Computed values

| formula | system | functional | mean distance moved by the anions relative to the cations [angstrom] | mean effective charge of an anion over its switching displacement [e] |
|---|---|---|---|---|
| polar orthorhombic (Pca21) Hf0.5Zr0.5O2 | (011) film at 0% biaxial strain, one quasi-random Hf16Zr16O64 cell, uniform polarization reversal with the polar and spacer layers swapping roles | r²SCAN+rVV10 | 0.573 | -1.96 |